Computed values

| crystal | space group | case | theory | result |
|---|---|---|---|---|
| skutterudite nickel triphosphide | - | - | DFT-r2SCAN | relative width of the superconducting gap distribution on the Fermi surface in r2SCAN, with any spin-orbit coupling correction 35 %; defect-free London length λ_L calculated with r2SCAN, including the spin-orbit correction if any 91 nm; ξ_0 (clean limit) 53 nm; r2SCAN λ⟨ω²⟩ with spin-orbit correction where applied 883 meV²; ω_log (r2SCAN, with any SOC correction) 34.8 meV |
| copper diselenide | Pa-3 | - | DFT-r2SCAN | relative width of the superconducting gap distribution on the Fermi surface in r2SCAN, with any spin-orbit coupling correction 28 %; defect-free London length λ_L calculated with r2SCAN, including the spin-orbit correction if any 66 nm; intrinsic coherence length ξ_0 (r²SCAN, SOC-corrected where applicable) 178 nm; r2SCAN λ⟨ω²⟩ with spin-orbit correction where applied 120 meV²; electron-phonon-coupling-weighted log-average phonon energy 11.4 meV |
| Nb9AuIn | I4mm | spin-orbit: if heavy | Eliashberg theory (on r²SCAN's linear response, with PBEsol's spin-orbit correction) | relative width of the superconducting gap distribution on the Fermi surface in r2SCAN, with any spin-orbit coupling correction 57 %; r2SCAN λ⟨ω²⟩ with spin-orbit correction where applied 222 meV² |
| Zr3BN | Cmcm | - | DFT-r2SCAN | relative width of the superconducting gap distribution on the Fermi surface in r2SCAN, with any spin-orbit coupling correction 68 %; defect-free London length λ_L calculated with r2SCAN, including the spin-orbit correction if any 77 nm; intrinsic coherence length ξ_0 (r²SCAN, SOC-corrected where applicable) 174 nm; r2SCAN λ⟨ω²⟩ with spin-orbit correction where applied 484 meV²; ω_log (r2SCAN, with any SOC correction) 23.7 meV |
| Ti3ON3 | I-43m | - | DFT-r2SCAN | relative width of the superconducting gap distribution on the Fermi surface in r2SCAN, with any spin-orbit coupling correction 20 %; defect-free London length λ_L calculated with r2SCAN, including the spin-orbit correction if any 119 nm; intrinsic coherence length ξ_0 (r²SCAN, SOC-corrected where applicable) 63 nm; r2SCAN λ⟨ω²⟩ with spin-orbit correction where applied 1044 meV²; ω_log (r2SCAN, with any SOC correction) 33.6 meV |
| TiVC2 | Fd-3m | - | DFT-r2SCAN | relative width of the superconducting gap distribution on the Fermi surface in r2SCAN, with any spin-orbit coupling correction 61 %; λ_L (clean limit) 59 nm; intrinsic coherence length ξ_0 (r²SCAN, SOC-corrected where applicable) 79 nm; r2SCAN λ⟨ω²⟩ with spin-orbit correction where applied 1251 meV²; ω_log (r2SCAN, with any SOC correction) 36.6 meV |
| Zr8Tc | C2/m | - | DFT-r2SCAN | relative width of the superconducting gap distribution on the Fermi surface in r2SCAN, with any spin-orbit coupling correction 26 %; defect-free London length λ_L calculated with r2SCAN, including the spin-orbit correction if any 88 nm; ξ_0 (clean limit) 36 nm; r2SCAN λ⟨ω²⟩ with spin-orbit correction where applied 191 meV²; ω_log (r2SCAN, with any SOC correction) 13.5 meV |
| Al2B3 | R-3m | - | DFT-r2SCAN | relative width of the superconducting gap distribution on the Fermi surface in r2SCAN, with any spin-orbit coupling correction 80 %; defect-free London length λ_L calculated with r2SCAN, including the spin-orbit correction if any 32 nm; intrinsic coherence length ξ_0 (r²SCAN, SOC-corrected where applicable) 450 nm; r2SCAN λ⟨ω²⟩ with spin-orbit correction where applied 1277 meV²; ω_log (r2SCAN, with any SOC correction) 36.7 meV |
| omega-Zr | P6/mmm | - | DFT-r2SCAN | relative width of the superconducting gap distribution on the Fermi surface in r2SCAN, with any spin-orbit coupling correction 40 %; defect-free London length λ_L calculated with r2SCAN, including the spin-orbit correction if any 62 nm; intrinsic coherence length ξ_0 (r²SCAN, SOC-corrected where applicable) 178 nm; r2SCAN λ⟨ω²⟩ with spin-orbit correction where applied 149 meV²; electron-phonon-coupling-weighted log-average phonon energy 14.9 meV |
| Zr4Zn2O | C2/m | - | DFT-r2SCAN | relative width of the superconducting gap distribution on the Fermi surface in r2SCAN, with any spin-orbit coupling correction 47 %; defect-free London length λ_L calculated with r2SCAN, including the spin-orbit correction if any 73 nm; ξ_0 (clean limit) 37 nm; r2SCAN λ⟨ω²⟩ with spin-orbit correction where applied 275 meV²; ω_log (r2SCAN, with any SOC correction) 14.5 meV |
| YB | R-3m | - | DFT-r2SCAN | relative width of the superconducting gap distribution on the Fermi surface in r2SCAN, with any spin-orbit coupling correction 86 %; defect-free London length λ_L calculated with r2SCAN, including the spin-orbit correction if any 61 nm; intrinsic coherence length ξ_0 (r²SCAN, SOC-corrected where applicable) 69 nm; r2SCAN λ⟨ω²⟩ with spin-orbit correction where applied 554 meV²; electron-phonon-coupling-weighted log-average phonon energy 19.9 meV |
| CaY2Se3 | P-3m1 | - | DFT-r2SCAN | relative width of the superconducting gap distribution on the Fermi surface in r2SCAN, with any spin-orbit coupling correction 76 %; defect-free London length λ_L calculated with r2SCAN, including the spin-orbit correction if any 78 nm; intrinsic coherence length ξ_0 (r²SCAN, SOC-corrected where applicable) 544 nm; r2SCAN λ⟨ω²⟩ with spin-orbit correction where applied 105 meV²; electron-phonon-coupling-weighted log-average phonon energy 12.4 meV |
| rhombohedral CaC6 | - | - | DFT-r2SCAN | relative width of the superconducting gap distribution on the Fermi surface in r2SCAN, with any spin-orbit coupling correction 62 %; defect-free London length λ_L calculated with r2SCAN, including the spin-orbit correction if any 44 nm; intrinsic coherence length ξ_0 (r²SCAN, SOC-corrected where applicable) 46 nm; r2SCAN λ⟨ω²⟩ with spin-orbit correction where applied 4679 meV²; ω_log (r2SCAN, with any SOC correction) 32.4 meV; clean-limit depairing current density 113 MA/cm² |
| Ti3NbN4 | P6_3/mmc | - | DFT-r2SCAN | relative width of the superconducting gap distribution on the Fermi surface in r2SCAN, with any spin-orbit coupling correction 43 %; defect-free London length λ_L calculated with r2SCAN, including the spin-orbit correction if any 63 nm; intrinsic coherence length ξ_0 (r²SCAN, SOC-corrected where applicable) 15 nm; r2SCAN λ⟨ω²⟩ with spin-orbit correction where applied 1484 meV²; ω_log (r2SCAN, with any SOC correction) 32.7 meV |
| PdV2Se6 | C2/m | - | DFT-r2SCAN | relative width of the superconducting gap distribution on the Fermi surface in r2SCAN, with any spin-orbit coupling correction 84 %; defect-free London length λ_L calculated with r2SCAN, including the spin-orbit correction if any 143 nm; intrinsic coherence length ξ_0 (r²SCAN, SOC-corrected where applicable) 128 nm; r2SCAN λ⟨ω²⟩ with spin-orbit correction where applied 161 meV²; ω_log (r2SCAN, with any SOC correction) 9.9 meV |